rhombohedral BeCdSSe(11-20) [R3m], 3.9 Å film by PBEsol -> IP 6.3 eV
SnPtTeSSe2, 2D sheet by PBEsol (remark: doubtful) -> IP 5.4 eV
indium(III) arsenide, film with its surfaces parallel to the (10-10) planes, about 8 Å thick by MS2 -> IP 5.1 eV
trigonal GaAlNAs(11-20) [P3m1], 3.6 Å film by LDA+SOC -> IP 5.7 eV
rhombohedral antimony(III) telluride [R-3m], 2D sheet, 1 layer by r2SCAN+D3(BJ) -> IP 5.0 eV
monoclinic GeSi2N4(010) [P21/m], 7.4 Å film by optB88-vdW -> IP 5.9 eV
PbSnS3, 2D sheet by HSE06 (remark: doubtful) -> IP 6.9 eV
Janus SnSSe [P3m1], sheet, 2 layers by PBEsol+D3 (remark: doubtful) -> IP 6.3 eV